Calculated properties

GW (G0W0 from PBE) run on cubic RbPbBr3 [Pm-3m], at 6 GPa finished: calculated minimum direct band gap = 1.585 eV
DFT-PBE run on hexagonal GeO₂ finished: calculated minimum direct band gap = 3.295 eV; vs measured: band gap 6.6 eV (hexagonal, quartz type)